DFT results

Within r²SCAN, a Ru_Ta center (6-fold site) in tantalum mononitride (P6̄2m, hexagonal) (1 in every 18 substituted) (remark: doubtful: the cells may differ in a second way, such as a distortion that only some of them made, so their differences needn't come from the stated change) is found to have an average bond length at the dopant site (6 nearest neighbors) of 2.293 Å.